Simulation summary

crystal  symmetry  system  functional  remark  result
4H-silicon carbide  -  Al–Cl defect pair (Al_Si–Cl_C), 4H polytype, charge 0, on the Si site with 4 C at 1.89 to 1.90 Å and the C site with 4 Si at 1.88 to 1.90 Å  r²SCAN  -  Q_C (Bader, single atom at r = 4.0 Å from the defect centre) -2.75 e; Bader charge of one C atom 4.1 Å from the defect center (lower value of the 2 types at that distance) -2.81 e; q_Bader(C) for one atom 4.1 Å from the defect center (higher of 2 distinct values at this distance) -2.75 e
amorphous In-Ga oxide (In:Ga = 1:2)  -  O atom (bonded to 3 Ga; 3.27 Å from the defect) at interstitial H (charge -1; as a hydroxyl; nearest metals Ga at 2.5 Å, Ga at 2.6 Å, In at 2.8 Å, In at 3.0 Å and In at 3.1 Å)  HSE06 on r²SCAN geometries  such values missed their lab check; a learned potential made the glass; metals trap two of the electrons, and in HSE06 such forms are almost never as stable as charge +1; includes a lasting rearrangement of the glass  ¹⁷O C_Q -3.35 MHz
H2(ads) → 2 H(ads) on acac-covered Rh(211) (2.2 ligands nm⁻²)  -  1.78 nm² cell, acac: acetylacetonate  harmonic transition-state theory on RPBE//rev-vdW-DF2  it may split as it lands  lg(k_fwd/s⁻¹) at 200 °C 13.0; lg(k_fwd/s⁻¹) at 300 °C 13.1; lg(k_fwd/s⁻¹) at 400 °C 13.0
wurtzite BeO containing 33.3 at.% zinc relative to total cations  -  stress-free, one quasi-random Be32Zn16O48 cell, uniform polarization reversal through the layered hexagonal structure  r²SCAN+rVV10  not checked against measurements  transition-state energy for polarization switching, relative to the initial polar state 259.9 meV per formula unit; E_reversed − E_initial (dopants fixed in place) 1.2 meV per formula unit
reaction Ir(hfac)(CO)2(g) + 5 HCOOH(g) → Ir(s) + 2 CO2(g) + 10 CO(g) + 5/2 H2(g) + 6 HF(g)  -  hfac: hexafluoroacetylacetonate  rev-vdW-DF2  this method missed its lab check, putting depositions too far uphill  electronic reaction energy ΔE_r 7.48 eV; reaction free energy at 200 °C with each gas at 1 bar -4.00 eV; reaction free energy at 300 °C with each gas at 1 bar -6.11 eV; reaction free energy at 400 °C with each gas at 1 bar -8.21 eV
solution-phase reaction HOCl + GeH2(OH)(GeH3) → HCl + GeH2(OH)(OGeH3) (solvent: water)  -  undissociated molecules at 1 mol/L in pure water, no explicit solvent  ωB97M-V/SMD//B3LYP-D4  checked against only a few measurements  reaction Gibbs energy Δ_rG at 25 °C -285.9 kJ mol⁻¹; electronic reaction energy ΔE -290.2 kJ mol⁻¹
single gold adatom at an A-type step, with its square microfacet, on Pd(111)  -  -  r²SCAN+rVV10  this method missed its lab check on barriers; the slab's magnetism may be an artefact  energy barrier for adatom hops across the upper terrace 0.129 eV; ledge diffusion barrier, hopping at the foot of the step 0.392 eV; E_hop for descent over the step (from the upper edge) 0.444 eV; ESB for a descending hop (descent transition state relative to terrace transition state) 0.297 eV; E_a for step descent by exchange (initial state at the upper step edge) 0.488 eV; step-edge (Ehrlich–Schwoebel) barrier for interlayer exchange, descent saddle minus terrace saddle 0.341 eV
adsorbed Cl on SiCl-precovered (5.7 nm⁻²) Ni-terminated δ-Ni2Si(100) (cell axes ordered b < a < c)  -  1.05 nm² cell  rev-vdW-DF2  this method missed its lab check on clean surfaces; the layer rearranges into a higher form than its reference, and a lower one may exist  surface binding energy of the adsorbate, E_b (negative if bound) -3.07 eV; coverage-induced change in adsorption energy from the clean surface (positive if weaker) 0.50 eV
MgZnO2 (Pmc21) with 12.5% of the Mg sites occupied by W (2.6×10²¹ cm⁻³)  -  ordered alloy, periodic array of neutral dopants, at the undoped r2SCAN lattice, no spin-orbit coupling  LAK on r²SCAN geometries  not checked against measurements; the host is distorted throughout the cell  calculated mean energy of the in-gap dopant band (minority spin, VBM = 0) 2.23 eV; calculated onset of the impurity band in the gap (minority spin, VBM set to zero) 1.79 eV; calculated minority-spin in-gap impurity band maximum above the valence band edge 2.38 eV; occupation of the minority-spin impurity band in the band gap 100 %; W site-projected character of the minority-spin impurity band (IB) within the bandgap 21 %; in-gap IB weight on the NN atoms of W (minority spin, ↓) 15 %
rhombohedral barium titanium oxide  No. 160  Cd incorporated on the Ba sublattice (Cd_Ba)  r²SCAN with HSE06 band edges  the carriers may be the host's own; a charge may not be stable; the host's gap is unsure; the carriers probably lie mostly on the host's atoms  (+2/0) thermodynamic transition level above the valence band edge 0.74 eV; (+2/0) thermodynamic transition level below the conduction band edge 3.22 eV
Ta + Hg system (two neutral atoms in free space)  -  lowest electronic state found  scalar-relativistic r²SCAN  -  excitation energy from the lowest to the next electron configuration found at 0.45 Å 0.08 eV; excitation energy from the lowest to the next electron configuration found at 0.6 Å 0.80 eV; excitation energy from the lowest to the next electron configuration found at 0.7 Å 0.04 eV; excitation energy from the lowest to the next electron configuration found at 0.8 Å 0.12 eV; excitation energy from the lowest to the next electron configuration found at 0.9 Å 0.33 eV; excitation energy from the lowest to the next electron configuration found at 1 Å 0.66 eV
La-doped monoclinic HfO2 (P21/c) with La on 6.25% of cation sites and charge-compensating vacancies on 1.56% of O sites  -  clamped to the polar phase's (001) plane at +3% biaxial strain, in its own lowest orientation, one quasi-random Hf30La2O63 cell  PBEsol  not checked against measurements  energy relative to the polar orthorhombic Pca2_1 film -89.9 meV per formula unit
a-InGaZnO4 (low density, 5.53 g/cc)  -  H atom (neighbours In at 1.78 Å (which has 3 O); nearest O at 2.73 and 2.77 Å) at an O vacancy with one H 2.6 Å away (charge 0; as H on metal; the missing O was bonded to 4 In; the metals nearest to the vacant site are In at 2.1 Å, In at 2.2 Å, In at 2.6 Å, In at 2.7 Å and Ga at 3.6 Å)  r²SCAN  not checked against measurements; a learned potential made the glass; this form is never the stable one in HSE06  isotropic ¹H HFCC 70.2 MHz; smallest-magnitude principal value of the ¹H hyperfine tensor 68.8 MHz; intermediate-magnitude principal value of the ¹H hyperfine tensor 69.7 MHz; principal ¹H hyperfine coupling constant of greatest magnitude 72.1 MHz
HfZrO4  Pc  Al on Zr's site next to N on O's site, polar orthorhombic phase, Hf and Zr in alternate (001) planes, charge -1, spin 1/2, on the O site with 1 Hf and 2 Zr at a mean 2.11 Å, about C1 symmetry, nucleus: O with 1 Al at 2.01 Å, 1 Zr at 2.01 Å and 1 Hf at 2.12 Å, 2.64 Å from the atom with the most spin  PBEsol on HSE06 geometries  -  a_iso(¹⁷O) -6.71 MHz; anisotropic ¹⁷O hyperfine coupling constant b (A∥ = a + 2b) -5.72 MHz; e²qQ/h for ¹⁷O -1.37 MHz; N↑ − N↓ in the atom's Voronoi cell 0.035 electrons
H_i close to the Si(111)–Si3N4 boundary  -  0.3 Å into the Si from interface 1, bonded to 1 N at charge +1, bonded to 1 Si at charge -1  HSE06  one site in one model; one charge is only metastable; its depth differs with its charge; this method missed its lab check  thermodynamic transition level ε(+1/0) relative to the Si valence band maximum 1.65 eV; E_CBM(Si) − ε(+1/0) -0.52 eV; trap energy E_T − E_V for the +1/0 transition, with respect to the a-Si3N4 valence band 3.14 eV; CTL (+1/0) depth below the a-Si3N4 CBM 1.30 eV; thermodynamic transition level ε(+1/-1) relative to the Si valence band maximum 1.49 eV; E_CBM(Si) − ε(+1/-1) -0.36 eV
hexagonal tungsten carbide  No. 187  WC-type structure, in uniaxial strain normal to (11-20), lateral lattice held  r²SCAN  -  tensile stress (true) at 36% extension 74.8 GPa
reaction Ru(C6H6)(tmm)* → Ru(cyclo[CCHCHCHCHCH])(tmm)* + H* on Ru(0001) precovered with 10.1 O per nm²  -  1.59 nm² cell, tmm: trimethylenemethane  RPBE//rev-vdW-DF2  the reactant is unbound in this method, so this means little  transition-state energy relative to the adsorbed reactant 1.13 eV
wurtzite GaN alloyed with Sr and Zr at 4.17% and 4.17% of the cation sites, respectively  -  stress-free, one quasi-random Ga44Sr2Zr2N48 cell, lowest unconstrained path found for polarization reversal in 48 formula units  HSE06 on r²SCAN+rVV10 geometries  not checked against measurements  transition-state energy for polarization switching, relative to the initial polar state 95.5 meV per formula unit
amorphous In-Zn oxide (In:Zn = 5:1)  -  In atom (bonded to 6 O; 3.80 Å from the defect) at an O vacancy with one H 2.3 Å away (charge -1; as H on metal; the missing O was bonded to 1 In and 2 Zn; the metals nearest to the vacant site are Zn at 1.5 Å, Zn at 1.6 Å, In at 1.8 Å, In at 3.0 Å and In at 3.7 Å)  LAK on r²SCAN geometries  such values missed their lab check, which had only other elements; a learned potential made the glass; it may ionize in a larger cell; metals trap two of the electrons, and in HSE06 such forms are almost never as stable as charge +1; the sign means little, as η is near 1  ¹¹⁵In quadrupolar coupling constant C_Q -234 MHz
α-cristobalite SiO2(101) with 4.9 single silanols per nm²  -  reaction O-AlEt2* + N2H4 → O-AlEt(NHNH2)* + C2H6 (co-reactant's ligand exchange; following O-H* + AlEt3 → O-AlEt2* + C2H6; the grafted Al is bonded to one O and one OH of the surface), 1.63 nm² cell  RPBE//r²SCAN+rVV10  not checked against measurements; includes a rearrangement of the surface  energy of adsorption of the unreacted species (exothermic taken as negative) -0.79 eV
ZrO2  P21/c  baddeleyite structure, axes a < b < c, β = 99°, in tension along [010], other stresses relaxed  HSE06 on r²SCAN geometries  on a coarse k-mesh that may miss the band edges  E_g at σ_max(r2SCAN) 4.88 eV
MgO  Fm-3m  F on O's site next to a vacancy of Mg, charge +1, spin 1, about Cs symmetry, nucleus: Mg with 6 O at 2.00 to 2.24 Å, 4.8 Å from the atom with the most spin  PBEsol on HSE06 geometries  HSE06, which gave the structure, may spread the hole too far; the isotropic part lacks core polarization  A_iso(²⁵Mg) 1.33 MHz; anisotropic ²⁵Mg hyperfine coupling constant b (A∥ = a + 2b) -0.23 MHz
Ga vacancy (V_Ga) near the heterojunction of pseudomorphic Al0.25Ga0.75N with GaN(0001)  -  6.2 Å into the GaN from interface 1, the Ga face, (0001), of GaN against Al0.25Ga0.75N, at a site bonded to 4 N, Fermi level at the VBM of GaN, against α-Ga  r²SCAN  one site in one model; the defect moves or rebonds away from this site; not checked against measurements  defect formation energy in charge state +4 7.49 eV; defect formation energy in charge state +3 7.09 eV; defect formation energy in charge state +2 7.42 eV
amorphous oxide of In and Zn in the atomic ratio 1:1  -  O atom (bonded to 1 In and 2 Zn; 2.92 Å from the defect) at an O vacancy holding one H (charge +1; as H on metal; the missing O was bonded to 1 In and 2 Zn; nearest metals Zn at 1.8 Å, In at 2.1 Å, Zn at 2.4 Å, Zn at 3.4 Å and Zn at 3.5 Å)  r²SCAN  such values missed their lab check; a learned potential made the glass; the structure isn't a minimum in HSE06  ¹⁷O C_Q 4.66 MHz; quadrupolar asymmetry parameter η_Q 0.56